First-principles data

We ran DFT (PBEsol) on a freestanding sheet of Bi<sub>3</sub>Sb<sub>3</sub>Se<sub>3</sub>Te<sub>5</sub>S (remark: doubtful) and found that its ionization potential is 5.14 eV. We ran r²SCAN+D3(BJ) on a sheet of ZrPtS2Se2 (Pm) (2 layers) (remark: doubtful) and found that its ionization potential is 6.13 eV. We ran DFT (PBE) on the (001) NbInO<sub>4</sub> surface (P2/c) (5.2 Å film) and found that its ionization potential is 6.93 eV. Experiment gives CdS (P63mc) an ionisation energy of 7.21 eV. We ran SCAN on the (10-10) surface of wurtzite CdS (P63mc) (14.3 Å film) and found that its ionization potential is 6.22 eV.